First-principles data

| Compound | Space group | Case | Method | Remark | Result |
|---|---|---|---|---|---|
| non-crystalline SiO2 carrying 4.1 Si-CH3 terminations per nm² of surface | - | surface Si atom (bonded to 3 O, and to Cl of the adsorbate; 1.3 Å below the adsorbate-free surface's top heavy atom) beside reacted SiCl4 (split into Cl3Si (on O) and Cl (on Si)), θ = 0.69 nm⁻² | r2SCAN on r2SCAN+rVV10 geometries | one small patch, and a learned potential made the glass; other products may be lower | Bader charge of Si (ground state) 3.17 e; Bader charge of Si (with the core hole, counting its charge) 3.27 e |
| beta-Si3N4 | P6_3/m | H–Ge complex (H(i)–Ge(Si)), charge +1, atom: Si with 4 N at 1.70 to 1.81 Å, 2.2 Å from the defect | r²SCAN | - | Bader charge of Si (ground state) 3.10 e; change in the Bader charge of Si (from the perfect crystal) -0.01 e |
| H/Si(100)-(2×1) (1 ML, one H per dimer atom) | - | surface Si atom (bonded to 3 Si, and to O of the adsorbate; level with the adsorbate-free surface's top heavy atom) beside reacted HCHO (turned into CH3O (with H from the slab, on Si)), θ = 0.85 nm⁻² | r2SCAN on r2SCAN+rVV10 geometries | other products may be lower | Bader charge of Si (ground state) 0.94 e; Bader charge of Si (with the core hole, counting its charge) -0.23 e |